First-principles data

DFT (r2SCAN) run on Pt2NiAl3 (P-4m2), at 16 GPa finished: density of states within about 0.2 eV of the Fermi level = 0.439 states/eV per atom
DFT (r2SCAN) run on orthorhombic In3Ba2SrAsSb2 (Amm2, orthorhombic), same cell size and shape as Na3Ba2SrAsSb2 finished: density of states within about 0.2 eV of the Fermi level = 0.398 states/eV per atom
DFT (PBEsol) run on orthorhombic VRuCoNi (Pmmm, orthorhombic) finished: density of states within about 0.2 eV of the Fermi level = 0.934 states/eV per atom, mean Fermi velocity = 2.795 10⁵ m/s, spin polarisation near the Fermi level = 5.76 %, shear modulus (Hill average) = 139.2 GPa, Young's modulus (Hill average) = 355.2 GPa, largest spin moment on one atom = 0.574 μB
r2SCAN+D3(BJ) run on monoclinic TaPCl (Cm, monoclinic), biaxial ε_∥ = -1%, (001) plane finished: density of states within about 0.2 eV of the Fermi level = 0.291 states/eV per atom, energy relative to the unstrained cell = 1.994 meV/atom, mean in-plane stress, positive in tension = -1.465 GPa
DFT (PBEsol) run on trigonal Ti2Nb3MoC4 (P3m1, trigonal) finished: density of states within about 0.2 eV of the Fermi level = 0.742 states/eV per atom
rVV10 run on 6R-tantalum(IV) selenide finished: density of states within about 0.2 eV of the Fermi level = 0.670 states/eV per atom
TPSS run on trigonal ordered SnSe1.5Te0.5 (P3m1, trigonal) finished: density of states within about 0.2 eV of the Fermi level = 0.516 states/eV per atom
N12 run on tetragonal Ni2MnGa (I4/mmm, tetragonal) finished: density of states within about 0.2 eV of the Fermi level = 0.574 states/eV per atom, mean Fermi velocity = 3.419 10⁵ m/s, spin polarisation near the Fermi level = -20.38 %, largest spin moment on one atom = 3.130 μB, magnetocrystalline anisotropy (positive for an easy axis) = -0.142 meV/atom, magnetocrystalline anisotropy per volume (positive for an easy axis) = -1.953 MJ/m³ [measured: Ni2MnGa (L2_1 austenite, Fm-3m): ordered moment = 3.84 μB (for Mn, neutron diffraction); Ni2MnGa (tetragonal martensite): magnetic anisotropy constant = 0.117 MJ/m³ (single crystal, below 276 K)]
HSEsol run on orthorhombic Au2GaAl2 (Cmc2_1, orthorhombic) (remark: doubtful) finished: density of states within about 0.2 eV of the Fermi level = 0.243 states/eV per atom
DFT (r2SCAN) run on orthorhombic NbGeW2Si2 (Amm2, orthorhombic) finished: density of states within about 0.2 eV of the Fermi level = 0.553 states/eV per atom
DFT-LDA run on tetragonal ZrAgGe (P4/nmm, tetragonal) finished: density of states within about 0.2 eV of the Fermi level = 0.391 states/eV per atom
SG4 run on tetragonal Ca2Au5Al2 (P4/mmm, tetragonal), biaxial ε_∥ = -1%, (100) plane (remark: doubtful) finished: density of states within about 0.2 eV of the Fermi level = 0.411 states/eV per atom
hybrid DFT (HSE06) run on monoclinic WMo2Te6 (C2/m, monoclinic), biaxial ε_∥ = +2.4%, (001) plane (remark: doubtful: the average over energy may be far from the value at the Fermi level itself, and can even change the other way) finished: density of states within about 0.2 eV of the Fermi level = 0.419 states/eV per atom
r2SCAN+rVV10 run on monoclinic NiIr2Se4 (C2/m, monoclinic), -2.4% [001] uniaxial strain, lateral dimensions fixed finished: density of states within about 0.2 eV of the Fermi level = 0.634 states/eV per atom
MS-B86bl run on corundum-type vanadium trioxide, biaxial ε_∥ = +1%, (11-20) plane finished: density of states within about 0.2 eV of the Fermi level = 0.354 states/eV per atom, spin polarisation near the Fermi level = 100 %, largest spin moment on one atom = 1.916 μB [measured: unstrained V2O3 (R-3c): ordered moment = 1.2 μB (for V)]
r2SCAN+D3(BJ) run on HfZrVS6 (R3) finished: density of states within about 0.2 eV of the Fermi level = 0.521 states/eV per atom, spin polarisation near the Fermi level = 97.74 %, largest spin moment on one atom = 1.218 μB